First-principles data

crystal & space group & case & theory & remark & surface energy [J/m²] \\
\hline
Li$_4$CuNCl$_2$ & Immm, no. 71 & (100) slab, 9.0 Å thick & SCAN & doubtful: it includes the strain energy of another functional's geometry & 0.97 \\
Mg$_2$Y$_6$C & C2/m, no. 12 & (001) slab, 22.7 Å thick & r2SCAN meta-GGA & doubtful: it includes the strain energy of another functional's geometry & 1.06 \\